At the Meep, on r2SCAN level, BaLaBi (space group I4/mmm, tetragonal) shows an extinction ratio of the wire-grid polariser at a wavelength of 365 nm of 24.7 dB and a wire-grid polarizer transmittance at 365 nm of 66 %. According to the Bethe-Salpeter equation for an X-ray absorption spectrum (on r2SCAN's bands), Nd3CuSiS7 (space group P6_3, hexagonal) (remark: at one of S's 3 sites) has a BSE absorption cross-section at the first S K-edge peak of 0.23 Mb.